Calculated properties

PBEsol run on MgPd5Te [P4/mmm], Cl substituting for Te, 1 in 4 finished: energy of substitution = 1.91 eV
r²SCAN run on Ti4La3SrO12 [Pmm2], Cl incorporated on the O sublattice (site 2 of 6), 1 in 24 finished: energy of substitution = 5.21 eV
r²SCAN run on MoNbTaP3 [P3m1], Te incorporated on the P sublattice (next to 3 Nb and 3 Ta), 1 in 12 (remark: doubtful: two programs disagree under PBEsol) finished: energy of substitution = 2.59 eV
BLYP run on BiLa3O [R-3m], F incorporated on the O sublattice, 1 in 7 (remark: doubtful: it includes the strain energy of another functional's geometry) finished: energy of substitution = 0.91 eV